{"compound": "Ca2Rh3IrSb4", "space_group": "P-4m2", "method": "r²SCAN", "net magnetic moment μ [Bohr magnetons per atom]": 0.0}
{"compound": "BaAg2Rb2I6", "space_group": "C2/m", "method": "r2SCAN+rVV10", "average atomic basin volume of rubidium from Bader analysis [Å3]": 32.1, "average atomic basin volume of silver from Bader analysis [Å3]": 24.8, "average atomic basin volume of barium from Bader analysis [Å3]": 29.6, "average atomic basin volume of iodine from Bader analysis [Å3]": 56.4}
{"compound": "Ir2CaSi2", "space_group": "P4/nmm", "method": "r²SCAN", "incompressibility [GPa]": 165}
{"compound": "NaTl2InCl6", "space_group": "I4/m", "method": "r2SCAN+rVV10", "per-atom electron population of the occupied Tl(6s) states": 2.0, "VBM-referenced center of mass of the occupied Tl 6s partial DOS [eV]": -2.55, "per-atom electron population of the occupied Tl(6p) states": 0.6, "per-atom electron population of the occupied In(5s) states": 0.8, "VBM-referenced center of mass of the occupied In 5s partial DOS [eV]": -6.26, "per-atom electron population of the occupied In(5p) states": 1.4}
{"compound": "RhDyBa3O6", "space_group": "R-3c", "method": "r²SCAN", "first-neighbor distance r(Rh–O) [angstrom]": 2.11, "first-neighbor distance r(Dy–O) [angstrom]": 2.28, "first-neighbor distance r(Ba–O) [angstrom]": 2.67}
{"compound": "EuHAsO4", "space_group": "P2/c", "method": "r²SCAN", "net magnetic moment μ [Bohr magnetons per atom]": 1.0}
{"compound": "ytterbium orthoaluminate (YbAlO3)", "space_group": "Pnma", "method": "r²SCAN", "cell volume per atom [Å^3/atom]": 10}
{"compound": "panichiite (ammonium chlorostannate)", "method": "r2SCAN+rVV10", "per-atom electron population of the occupied N(2p) states": 4.2, "VBM-referenced center of mass of the occupied N 2p partial DOS [eV]": -7.52, "per-atom electron population of the occupied H(1s) states": 0.4, "VBM-referenced center of mass of the occupied H 1s partial DOS [eV]": -7.52, "per-atom electron population of the occupied Sn(5s) states": 1.1, "VBM-referenced center of mass of the occupied Sn 5s partial DOS [eV]": -7.89}